Computed values

Task: estimate the rev-vdW-DF2 result for the band of the Si-O stretch of OH bonded to Si (mixed with the bend of OH bonded to Si; motion of the slab's own bonds; 4 modes per cell) at the reacting site before the step O-H* + Si(nPr)(OMe)3 → O-Si(nPr)(OMe)2* + MeOH on α-cristobalite SiO2(101) with 4.9 single silanols per nm² (1.6 nm² cell) (remark: such values missed their lab check in r2SCAN+rVV10).
Answer: intensity-weighted average harmonic wavenumber 883 cm-1

Q: What does DFT (PBEsol) give for the band of the N-C stretch of CH3 bonded to N (mixed with the C-C stretch of CH3 bonded to C; the lower in wavenumber of 2 such; 3 modes per cell) at the reacting site after the step O-H* + Hf(NEtMe)4 → O-Hf(NEtMe)3* + HNEtMe on Si(100)-(2×1) with coadsorbed OH and H (one pair per dimer, all OH along one edge of the dimer row) (A_cell = 1.2 nm²) (remark: the product may have lower forms)?
A: The intensity-weighted average harmonic wavenumber is 993 cm-1.